Calculated properties

The reaction In* + 3 F* + 2 CH3OH(g) → In vacancy + InF(OCH3)2(g) + 2 HF(g) at a top In atom (originally bonded to 3 O and 3 F) on fluorinated (111) facet of bixbyite In2O3 carrying 3.4 F per square nanometre (1.78 nm² surface cell) was studied in RPBE//r2SCAN+rVV10 (remark: r2SCAN+rVV10 missed its lab check on which materials etch), where its energy of the overall reaction per atom removed equals 4.57 eV.

The reaction Al* + 3 F* + 3 Ga(NMe2)3(g) → Al vacancy + Al(NMe2)3(g) + 3 GaF(NMe2)2(g) at a top Al atom (originally bonded to 6 F) on six-coordinate site of α-AlF3(01-12) (1.92 nm² surface cell) was studied in ωB97M-V//r2SCAN+rVV10 (remark: r2SCAN+rVV10 missed its lab check on which materials etch), where its energy of the overall reaction per atom removed equals 6.51 eV.

The etch reaction YF3(s) + 3 H(Me2amd)(g) → Y(Me2amd)3(g) + 3 HF(g) (Me2amd = N,N'-dimethylacetamidinate) of bulk solid phase of YF3 (Pnma) was studied in r2SCAN+rVV10, where its energy of the overall reaction per atom removed equals 5.87 eV.

Within rev-vdW-DF2//r2SCAN+rVV10, the reaction Hf* + 4 F* + 2 SiH4(g) → Hf vacancy + HfH2F2(g) + 2 SiH3F(g) at a top Hf atom (originally bonded to 6 F) on amorphous HfOF2 (1.39 nm² cell) (remark: r2SCAN+rVV10 missed its lab check on which materials etch; one site of one small amorphous model) is found to have an energy of the overall reaction per atom removed of 4.43 eV.

Within ωB97M-V//r2SCAN+rVV10, the reaction La* + 3 Cl* + 3 CH3COOH(g) → La vacancy + La(CH3COO)3(g) + 3 HCl(g) at a top La atom (originally bonded to 8 Cl) on LaCl3(10-10) (1.96 nm² cell) (remark: r2SCAN+rVV10 missed its lab check on which materials etch) is found to have an energy of the overall reaction per atom removed of 4.90 eV.

Within RPBE//r2SCAN+rVV10, the reaction Pb* + 2 F* + H(Me2amd)(g) → Pb vacancy + PbF(Me2amd)(g) + HF(g) (Me2amd = N,N'-dimethylacetamidinate) at a top Pb atom (originally bonded to 7 F) on β-PbF2(111) surface (1.35 nm² surface cell) (remark: r2SCAN+rVV10 missed its lab check on which materials etch; may include a rearrangement of the surface; the vacancy's form may be peculiar to r2SCAN+rVV10) is found to have an energy of the overall reaction per atom removed of 3.23 eV.

The reaction La* + 3 F* + 3 CF3COOH(g) → La vacancy + La(CF3COO)3(g) + 3 HF(g) at a top La atom (originally bonded to 9 F) on (0001) LaF3 surface (1.33 nm² surface cell) was studied in r2SCAN+rVV10 (remark: this method missed its lab check on which materials etch), where its energy of the overall reaction per atom removed equals 5.94 eV.

The reaction Cu* + HCl(g) + 2 PMe3(g) → Cu vacancy holding 1 H + CuCl(PMe3)2(g) at a top Cu atom (originally bonded to 1 O) on adsorbate-free Cu2O(111) (1.24 nm² surface cell) was studied in HSE06-D3(BJ)//r2SCAN+rVV10 (remark: not checked against measurements; its electronic state is in doubt), where its energy of the overall reaction per atom removed equals -0.89 eV.

Within RPBE//r2SCAN+rVV10, the reaction Ca* + 2 HCl(g) + CO(g) → Ca vacancy holding 2 H + CaCl2(CO)(g) at a top Ca atom (originally bonded to 5 O) on adsorbate-free CaO(100) (1.37 nm² surface cell) (remark: not checked against measurements) is found to have an energy of the overall reaction per atom removed of -0.58 eV.

Within r2SCAN+rVV10, the reaction Sn* + 4 F* + 4 CH3SH(g) → Sn vacancy + Sn(SCH3)4(g) + 4 HF(g) at a top Sn atom (originally bonded to 5 O and 1 F) on rutile SnO2(110) fluorinated to a coverage of 9.3 F atoms/nm² (1.29 nm² surface cell) (remark: this method missed its lab check on which materials etch; sensitive to the slab's thickness) is found to have an energy of the overall reaction per atom removed of 5.39 eV.

The reaction Co* + 2 Cl* + Hdmae(g) → Co vacancy + CoCl(dmae)(g) + HCl(g) (dmae = 2-dimethylaminoethoxide) at a top Co atom (originally bonded to 5 Cl) on (10-14) CoCl2 surface (1.49 nm² surface cell) was studied in r2SCAN+rVV10 (remark: this method missed its lab check on which materials etch; its electronic state is in doubt), where its energy of the overall reaction per atom removed equals 2.71 eV.

The etch reaction MnCl2(s) + dmpe(g) → MnCl2(dmpe)(g) (dmpe = 1,2-bis(dimethylphosphino)ethane) of bulk solid phase of MnCl2 (R-3m) was studied in rev-vdW-DF2//r2SCAN+rVV10 (remark: only r2SCAN+rVV10 has a lab check's verdict), where its energy of the overall reaction per atom removed equals 0.14 eV.

The reaction Sc* + 3 F* + 3 HNMe2(g) → Sc vacancy + Sc(NMe2)3(g) + 3 HF(g) at a top Sc atom (originally bonded to 6 F) on ScF3(100) (6-fold coordinated site) (1.62 nm² surface cell) was studied in RPBE//r2SCAN+rVV10 (remark: r2SCAN+rVV10 missed its lab check on which materials etch; includes a rearrangement of the surface; the vacancy's form may be peculiar to r2SCAN+rVV10), where its energy of the overall reaction per atom removed equals 8.47 eV.

The reaction Hf* + 4 F* + 4 CH3OH(g) → Hf vacancy + Hf(OCH3)4(g) + 4 HF(g) at a top Hf atom (originally bonded to 6 F; already out on the surface, 6.3 Å from its lattice site) on fluorinated (-111) facet of m-HfO2 carrying 18.3 F per square nanometre (restructured surface, 1.31 nm² supercell) was studied in ωB97M-V//r2SCAN+rVV10 (remark: r2SCAN+rVV10 missed its lab check on which materials etch; the surface has many rebuilt forms, and lower ones may exist; the surface is metastable, as it has a lower form), where its energy of the overall reaction per atom removed equals 4.37 eV.

The reaction Y* + 3 HCl(g) + 2 pyridine(g) → Y vacancy holding 3 H + YCl3(py)2(g) (py = pyridine) at a top Y atom (originally bonded to 5 O) on clean Y2O3(111) surface of the bixbyite phase (1.94 nm² surface cell) was studied in r2SCAN+rVV10 (remark: not checked against measurements), where its energy of the overall reaction per atom removed equals -3.08 eV.

The reaction Ni* + 2 HCl(g) + pyridine(g) → Ni vacancy holding 2 H + NiCl2(py)(g) (py = pyridine) at a top Ni atom (originally bonded to 5 O) on adsorbate-free NiO(100) (1.38 nm² surface cell) was studied in RPBE//r2SCAN+rVV10 (remark: not checked against measurements), where its energy of the overall reaction per atom removed equals -0.95 eV.

The reaction Zr* + 4 F* + 4 H2(g) → Zr vacancy + ZrH4(g) + 4 HF(g) at a top Zr atom (originally bonded to 6 F) on amorphous ZrF4 (1.39 nm² surface cell) was studied in r2SCAN+rVV10 (remark: this method missed its lab check on which materials etch; one site of one small amorphous model), where its energy of the overall reaction per atom removed equals 12.66 eV.

Within RPBE//r2SCAN+rVV10, the etch reaction InF3(s) + CH3SH(g) → InF2(SCH3)(g) + HF(g) of bulk solid phase of InF3 (R-3c) (remark: only r2SCAN+rVV10 has a lab check's verdict) is found to have an energy of the overall reaction per atom removed of 1.49 eV.

Within HSE06-D3(BJ)//r2SCAN+rVV10, the reaction Mg* + 2 F* + 2 CF3COOH(g) → Mg vacancy + Mg(CF3COO)2(g) + 2 HF(g) at a top Mg atom (originally bonded to 5 F) on (110) MgF2 surface (1.58 nm² surface cell) (remark: r2SCAN+rVV10 missed its lab check on which materials etch) is found to have an energy of the overall reaction per atom removed of 5.00 eV.

The reaction Ca* + 2 F* + 2 CH3OH(g) → Ca vacancy + Ca(OCH3)2(g) + 2 HF(g) at a top Ca atom (originally bonded to 7 F) on (111) CaF2 surface (1.52 nm² surface cell) was studied in rev-vdW-DF2//r2SCAN+rVV10 (remark: r2SCAN+rVV10 missed its lab check on which materials etch), where its energy of the overall reaction per atom removed equals 7.22 eV.

The reaction Ga* + 3 F* + Zn(C2H5)2(g) → GaF2(C2H5)(g) + ZnF(C2H5)(g) at the added Ga atom (originally bonded to 6 F) on GaF3(01-12) with a single GaF3 unit added (2.01 nm² surface cell) was studied in ωB97M-V//r2SCAN+rVV10 (remark: r2SCAN+rVV10 missed its lab check on which materials etch), where its energy of the overall reaction per atom removed equals 2.07 eV.

The reaction Hf* + 4 F* + 3 H(Me2amd)(g) → Hf vacancy + HfF(Me2amd)3(g) + 3 HF(g) (Me2amd = N,N'-dimethylacetamidinate) at a top Hf atom (originally bonded to 6 F) on amorphous HfF4 (1.39 nm² surface cell) was studied in ωB97M-V//r2SCAN+rVV10 (remark: r2SCAN+rVV10 missed its lab check on which materials etch; one site of one small amorphous model), where its energy of the overall reaction per atom removed equals 4.14 eV.

The reaction Zr* + 4 F* + 4 HNMe2(g) → Zr vacancy + Zr(NMe2)4(g) + 4 HF(g) at a top Zr atom (originally bonded to 6 F) on β-ZrF4(-111) surface (1.80 nm² surface cell) was studied in ωB97M-V//r2SCAN+rVV10 (remark: r2SCAN+rVV10 missed its lab check on which materials etch), where its energy of the overall reaction per atom removed equals 7.67 eV.

The etch reaction Ni(s) + PF3(g) → Ni(PF3)(g) of crystalline Ni (Fm-3m) was studied in r2SCAN+rVV10, where its energy of the overall reaction per atom removed equals 3.09 eV.